Calculations on RhAl (space group Pm-3m) with RPBE on rescaled r²SCAN geometries (remark: not checked against measurements) yield a bulk ballistic conductance per unit area along [010] at 300 K of 0.479 ×10¹⁵ S/m². Calculations on the reaction O-H* + Ru(tmm)(CO)3 → O-Ru(CO)3(tmm·H)* (Ru(tmm)(CO)3 = tricarbonyl(trimethylenemethane)ruthenium) at a full inhibitor layer of benzoic acid (bound by PhCOOH + OH* → C7H5O2* + H2O; 0.7 per nm²) on methylated amorphous SiO2 (a model of SiOCH), with 2.8 Si-CH3 and 1.4 OH per nm² (1.45 nm² cell) with ωB97M-V//r²SCAN+rVV10 (remark: not checked against measurements; one patch of a glass that a learned potential made; the slab may have a lower form) yield a transition-state energy relative to the separated reactants of 1.41 eV, an activation barrier from the adsorbed state of 2.07 eV, a change in transition-state energy on inhibition, inhibited minus uninhibited, most favourable site on each surface of 0.78 eV and a ΔE_rxn (separated reactants → adsorbed products) of 0.26 eV. With r²SCAN ΔSCF on r²SCAN+rVV10 geometries, we obtain for an N atom (in C6H18N3Zr; bonded to 2 C and Zr) of reacted ZrCp(NMe2)3 (split into C6H18N3Zr (on Al and O) and C5H5 (on Al)) on pristine (0001) facet of α-phase Al2O3 (θ = 0.73 nm⁻²) (remark: not checked against measurements; other products may be lower) a N 1s core-level shift relative to N bonded to 2 C and Zr in gas-phase ZrCp(NMe2)3 of 0.02 eV, an initial-state part of the N 1s shift (relative to N bonded to 2 C and Zr in gaseous ZrCp(NMe2)3) of 0.83 eV and a final-state (screening) part of the N 1s shift (relative to N bonded to 2 C and Zr in gaseous ZrCp(NMe2)3) of -0.81 eV. Calculations on CaCu4P2 (space group P42/mnm) (r2SCAN structure) with LAK + Boltzmann transport with a constant mean free path (remark: the same calculation in r2SCAN missed its lab check; so anisotropic that a polycrystal's value can lie far from the mean) yield an ordinary Hall effect (OHE) coefficient in a weak a-axis magnetic field at 295 K (negative for electrons) of 1.26 ×10⁻¹⁰ m³/C, an ordinary Hall coefficient R0 in the low-field limit (T = 295 K, H ∥ c, negative for electrons) of -19.6 ×10⁻¹⁰ m³/C and an ordinary ⟨RH⟩ (295 K, B → 0, orientation average) of -5.71 ×10⁻¹⁰ m³/C.